DFT results

formula & space group & case & theory & remark & result \\
\hline
(101) surface of α-cristobalite SiO$_{2}$ with 4.9 Q³ silanols/nm² & - & band of the bend of CH bonded to two C and Ru (mixed with the wag of CH2 bonded to two C; the 3rd highest in wavenumber of 8 such; one mode per cell) at the reacting site after the step Ru(chd)(CO)3 → Ru(chd)(CO)2* + CO (chd = 1,3-cyclohexadiene), 1.6 nm² cell & rev-vdW-DF2 & such values missed their lab check in r2SCAN+rVV10; the product may have lower forms & harmonic vibrational wavenumber ν̃ 1125 cm⁻¹ \\
a free-standing (-111) film of 6 cation layers cut from monoclinic (P21/c) Hf0.5Zr0.5O2 & - & Hf and Zr in alternate planes, bare, doped with 1 Y for Hf and 1 interstitial H per 44 Å² cell, dopants in the middle layers & r²SCAN+rVV10 & not checked against measurements & mean doping-induced bond-vector change in cation layer 1 from the surface, averaged over both faces 0.03 Å; mean doping-induced bond-vector change in cation layer 2 from the surface, averaged over both faces 0.04 Å; mean doping-induced bond-vector change in cation layer 3 from the surface, averaged over both faces 0.09 Å \\
N$_{2}$H$_{4}$ on Ru(0001) + 1.9 chd/nm² precoverage & - & 1.59 nm² cell, chd: 1,3-cyclohexadiene & r²SCAN+rVV10//rev-vdW-DF2 & the same calculation in rev-vdW-DF2 missed its lab check on clean surfaces; the clean surface's cell may differ in width & E$_{ads}$ − E$_{ads}$(clean surface), positive if weaker 0.68 eV \\
Cu(hfac)(cod) adsorbed on Al-terminated θ-CuAl2(001) precovered with 15.9 Al per nm² & - & 1.83 nm² cell, cod: 1,5-cyclooctadiene, hfac: hexafluoroacetylacetonate & r²SCAN+rVV10//rev-vdW-DF2 & the same calculation in rev-vdW-DF2 missed its lab check on clean surfaces; the surface itself rearranges & E$_{ads}$ (negative if bound) -3.08 eV \\
amorphous GaZnO_x (Ga/Zn = 2/1) & - & O atom (bonded to 2 Ga and 1 Zn; 2.65 Å from the defect) at an O vacancy holding two H (charge +2; as one H on metal and a hydroxyl; the missing O was bonded to 2 Ga and 2 Zn; nearest metals Ga at 1.9 Å, Zn at 1.9 Å, Ga at 2.4 Å, Zn at 2.5 Å and Zn at 3.3 Å) & r2SCAN meta-GGA & not checked against measurements; a learned potential made the glass; without the cell's charged background, about 0.2 eV higher per unit of positive charge; with the core hole its sign may differ & O 1s binding energy shift in the initial-state approximation, relative to the O mean in the pristine film -0.27 eV; initial-state ΔBE(O 1s) vs. the same atom without the defect -0.03 eV \\
adsorbed Hf(NH$_{2}$)F$_{2}$ on Hf/N-terminated HfN(100) & - & - & rev-vdW-DF2 & - & q$_{Bader}$(ads) -0.56 e; ΔΦ upon adsorption (1 adsorbate per 1.03 nm²) 1.18 eV; largest harmonic frequency of the adsorbed species 3397 cm⁻¹ \\
Mo$_{2}$C & #60 & sodium diffusing by the vacancy mechanism, on Mo's site, paired with a vacancy of Mo, axes a < c < b & r2SCAN meta-GGA & - & Bader charge on Na in the most stable configuration 0.79 e; magnetic moment of Na in the lowest-energy state 0 μB; ΔV$_{rel}$ (ground state) -3.3 Å3; closest Na-C contact in the lowest-energy structure 2.48 Å; closest Na-Mo contact in the lowest-energy structure 2.70 Å \\
amorphous InGaO_x (In/Ga = 1/5) & - & O atom (bonded to 3 Ga; 2.92 Å from the defect) at interstitial H (charge +1; as a hydroxyl; nearest metals Ga at 2.5 Å, Ga at 2.6 Å, In at 2.8 Å, Ga at 2.8 Å and Ga at 2.8 Å) & r2SCAN meta-GGA & such values missed their lab check; a learned potential made the glass; includes a lasting rearrangement of the glass & ¹⁷O quadrupole coupling C_Q (eQV_zz/h) 5.55 MHz; η$_{Q}$ 0.29 \\
trivalent silicon center bonded to one Si and two O atoms near the interface in SiO$_{2}$-covered Si$_{0.75}$Ge$_{0.25}$(110) strained to match Si & - & 1.4 Å into the amorphous SiO2 from interface 1, total charge 0, reaction: Si-H + HCl → Si-Cl + H2 & HSE06 + transition-state theory with a kT/h prefactor & one path at one site in one model; not checked against measurements & log10 of the zero-point-energy-corrected forward reaction frequency in Hz (s⁻¹) at 125 °C -3.1; log10 of the zero-point-energy-corrected forward reaction frequency in Hz (s⁻¹) at 400 °C 3.7 \\
Cd–Te bond oxidation in Cd(OH)(H$_{2}$O)$_{2}$-TeH (CdTe cluster model) by aqueous H$_{2}$O$_{2}$ & - & 3 further explicit waters, etchant at 1 mol/L, multistep oxidation & LC-ωPBE-D3(BJ)/SMD//B3LYP-D4 & this method missed its lab check; a structure keeps a stray imaginary mode; includes the metal's uptake of water; the metal may hold too few waters & Gibbs free energy of association of the separated reactants into the reactant complex at 25 °C 3.3 kJ/mol; Gibbs energy of the first transition state relative to the separated reactants (Te-O forms, O-O breaks and H transfer, 25 °C) 113.9 kJ/mol; first-intermediate Gibbs energy relative to separated reactants, bond unbroken and no new group apart from water on the metal after oxidant splitting at 25 °C -171.9 kJ/mol; G$_{rel}$ of the 2nd TS (H transfer, 25 °C, reference: reactants at infinite separation) -168.6 kJ/mol; ΔG(Int2) relative to separated reactants at 25 °C, with intact bond and no new group except water on the metal following oxidant splitting -166.2 kJ/mol; G(TS3, Cd-O forming) − G(separated reactants) at 25 °C -157.1 kJ/mol \\
antipolar orthorhombic (Pbca) ZrO2 with Ga on 9.38% of the cation sites and V on 9.38% of the cation sites & - & stress-free, one quasi-random Zr26Ga3V3O64 cell & r²SCAN+rVV10 & - & effective coordination number of gallium 5.5; mean bond length at Ga sites 2.010 Å; effective coordination number of zirconium 6.7; mean bond length at Zr sites 2.140 Å; effective coordination number of vanadium 4.3; mean bond length at V sites 1.815 Å \\
the reaction RuCp2* → Ru(cyclo[CCHCHCHCH])(Cp)* + H* on Al-terminated RuAl(100) precovered with 22.3 Ru per nm² & - & 1.61 nm² cell & RPBE//rev-vdW-DF2 & the program warned about an electronic state; the search may have missed a lower arrangement of the layer & transition-state energy relative to the gas-phase reactant -2.05 eV \\
clean NiAl(110) surface & - & ordered monolayer of the phosphonic acid C7H9O3P (R-PO(OH)2 → RPO3H* + ½ H2, R = benzyl) & r²SCAN+rVV10 on rev-vdW-DF2 geometries & not checked against measurements; a small difference, which magnifies errors & differential reaction energy per molecule from 3.46 to 4.33 molecules/nm² (negative = favorable) -2.5 eV \\
alpha-Al2O3 & R-3c & As on O's site, net spin 0 μB at charge +3 and 1 μB at charge +2, in a metastable form at charge +2 & HISS & it has rearranged away from the named sites; one charge is never the lowest (negative U); this method missed its lab check & trap level E$_{t}$ − E$_{v}$ (3+/2+) 5.17 eV; trap depth E$_{c}$ − E$_{t}$ (3+/2+) 4.28 eV \\
In-Ga-Zn oxide (amorphous, 2:1:2 metal atomic ratio) & - & O atom (bonded to 3 In and 1 Zn; 2.99 Å from the defect) at interstitial H (charge -1; as a hydroxyl; nearest metals Zn at 2.4 Å, In at 2.5 Å, Zn at 2.7 Å, In at 2.9 Å and In at 3.0 Å) & HSE06 on r²SCAN geometries & such values missed their lab check; a learned potential made the glass; it may ionize in a larger cell; metals trap two of the electrons, and in HSE06 such forms are almost never as stable as charge +1 & ¹⁷O quadrupole coupling C_Q (eQV_zz/h) 1.87 MHz \\
monoclinic HfO2 & P21/c & S on O's site next to interstitial Cu, charge +2, spin 1/2, on the O site with 3 Hf at a mean 2.08 Å, about C1 symmetry, nucleus: Cu with 3 O at 1.91 to 1.95 Å, 1 S at 2.25 Å and 2 Hf at 2.60 to 2.61 Å, part of the defect and with the most spin & HSE06 hybrid DFT & transition-metal guests' couplings missed their lab check; much of the isotropic part may be the PAW potential's error; the orbital term is left out, and may be large & ⁶³Cu A-tensor eigenvalue with the smallest absolute value -105 MHz; ⁶³Cu principal hyperfine coupling constant (intermediate in magnitude) -179 MHz; principal value of A(⁶³Cu) with the largest magnitude -831 MHz; core-shell contribution to the ⁶³Cu isotropic HFCC -170 MHz \\
atomic F on the Si-terminated C49-TiSi2(021) surface & - & axes a < c < b, the most weakly bound atom of an adsorbed layer of 4.9 F atoms/nm² (4 per cell), with the others left on the surface, most stable site & rev-vdW-DF2 & the real surface would probably be partly covered by its own adatoms & max. host atom displacement (combined effect of all F in the cell) 0.35 Å; total strain energy of the substrate in the simulation cell, arising from all its F atoms 0.74 eV \\
nonpolar o-phase (Pbcn) ZrO$_{2}$ (100) film with 6 layers of metal ions and vacuum on both sides & - & indexed on a 5.0 × 5.6 × 5.2 Å cell, in-plane lattice relaxed, with areas as cut, bare & PBEsol on r²SCAN+rVV10 geometries & not checked against measurements; the Pbcn crystal isn't quite a minimum; the film left that phase as it relaxed, and what it became depends on the search & surface excess energy per unit area relative to the parent crystal, averaged over both sides 0.990 J/m^2; relative energy with the bulk monoclinic (P21/c) phase set to zero 459.1 meV per cation; absolute difference in E$_{vac}$ between the top and bottom surfaces 0.00 eV \\
rutile GeO2 & P42/mnm & Ir on Ge's site, charge +1, spin 1, about D2h symmetry, nucleus: Ir with 6 O at 1.92 to 1.93 Å, part of the defect and with the most spin & PBEsol on HSE06 geometries & transition-metal guests' couplings missed their lab check; much of the isotropic part may be the PAW potential's error; the PAW potential made test molecules' isotropic parts too large; the orbital term is left out, and may be large; the isotropic part lacks core polarization & A$_{iso}$(¹⁹³Ir) -49.8 MHz \\
borophosphosilicate glass with three B and two P to 14 Si (modelled as Si28B6P4O75) & - & one Cl2 molecule, at one cell's bottleneck, in a ring of 8 Si, 1 B, 2 P and 11 O atoms, centred 1.82 Å from the nearest atom of the undisturbed glass, closest contact Cl to O 2.68 Å & transition-state theory on r²SCAN+rVV10 & not checked against measurements; the glass is a bond-switching model; may hold only below about 10^5 Pa; uncertain by an order of magnitude or more; a real film may be far more permeable & log10 of that cell's dilute-gas permeability in mol/(m s Pa) at 25 °C -34.1 \\
In-Ga-Zn oxide (amorphous, 2:1:3 metal atomic ratio) & - & Ga atom (bonded to 4 O; 3.80 Å from the defect) at an O vacancy holding one H (charge -1; as H on metal; the missing O was bonded to 1 In and 2 Zn; nearest metals Zn at 1.2 Å, In at 1.8 Å, Zn at 2.0 Å, Zn at 3.2 Å and Zn at 3.3 Å) & HSE06 on r²SCAN geometries & such values missed their lab check; a learned potential made the glass; it may ionize in a larger cell; metals trap two of the electrons, and in HSE06 such forms are almost never as stable as charge +1 & ⁷¹Ga quadrupolar coupling constant C_Q -12.6 MHz \\
OH-bearing amorphous InGaZnO$_{4}$, rearranged & - & recoil ejection of Ga from the surface, kick along the outward normal to the Ga atom, which has 4 Ga-O bonds to the surface and lies 1.74 Å below the highest atom, 1.16 nm² cell at 0 K & r2SCAN meta-GGA & not checked against measurements; a learned potential made the glass & vertical dissociation energy for removing a neutral gallium atom at fixed geometry 11.51 eV \\
loss of one H atom from adsorbed CH$_{2}$CH to the Rh(100) surface, leaving CH$_{2}$C* and H* & - & - & harmonic transition-state theory on rev-vdW-DF2 & this method missed its lab check on barriers & decadic logarithm of the forward rate coefficient in s⁻¹ at 200 °C 9.5; decadic logarithm of the forward rate coefficient in s⁻¹ at 300 °C 10.2; decadic logarithm of the forward rate coefficient in s⁻¹ at 400 °C 10.7; log10 of the reverse rate constant in s⁻¹ at 300 °C, per site at unit coverages 6.0 \\
hexagonal SiC (4H, P6₃mc) containing 3.8×10²⁰ Te atoms/cm³ in place of 0.781% of the C atoms & - & periodic array of neutral dopants, site beside 4 Si (hexagonal), at the undoped r2SCAN lattice, site symmetry m, no spin-orbit coupling & r2SCAN meta-GGA & not checked against measurements; another form is close in energy, and other methods may prefer it; one dopant per cell can't show mixed charge states & number of free carriers each dopant contributes to the host bands 0.00 \\